praseodymium oxytelluride (No. 139) by r2SCAN => mass density 6.68 g/cc, decomposition energy (negative if stable) -183 meV per atom
Hf2NH2 (P-3m1) by r2SCAN+rVV10 => mass density 12.81 g/cc, decomposition energy (negative if stable) 18 meV per atom, cohesive energy 5.69 eV per atom, D(EF) 0.28 per eV per atom
BiCa2 (No. 139) by r2SCAN => mass density 4.84 g/cc, decomposition energy (negative if stable) -6 meV per atom, cohesive energy 3.08 eV per atom
In6Se7Te2 (No. 8) by r2SCAN+rVV10 => mass density 5.70 g/cc, decomposition energy (negative if stable) 4 meV per atom, cohesive energy 3.27 eV per atom
half-Heusler TiNiSn (F-43m) by r2SCAN => mass density 7.27 g/cc, decomposition energy (negative if stable) -144 meV per atom, cohesive energy 4.78 eV per atom [measured: density 7.14 g/cm³ (AgAsMg type, powder, X-ray density)]
RuSbAs (Pmn21) by r2SCAN => mass density 8.61 g/cc, decomposition energy (negative if stable) 23 meV per atom, cohesive energy 4.25 eV per atom [measured: RuSbAs (loellingite, Pnnm): density 8.45 g/cm³ (298 K)]
C2CoPa (No. 38) by r2SCAN => mass density 10.74 g/cc, decomposition energy (negative if stable) 57 meV per atom, cohesive energy 6.83 eV per atom, D(EF) 0.81 per eV per atom
BiHg3Sr (No. 8) by r2SCAN => mass density 9.95 g/cc, cohesive energy 1.47 eV per atom, D(EF) 0.19 per eV per atom